1. cubic Rh3Ni (space group Pm-3m, no. 221): PET-OMat-S (machine-learned potential) formation enthalpy 0.05 eV atom⁻¹
2. orthorhombic Au6AgBi5In4 (space group Fmmm, no. 69): PBEsol formation enthalpy 0.04 eV atom⁻¹
3. monoclinic VSn2S5Se (space group Cm, no. 8), two-dimensional structure, number of layers: 1: vdW-DF (remark: doubtful: it includes the strain energy of another functional's geometry) formation enthalpy -0.49 eV atom⁻¹
4. hexagonal SrRuGe3 (space group P63/mmc, no. 194): PET-OMat-S (machine-learned potential) formation enthalpy -0.38 eV atom⁻¹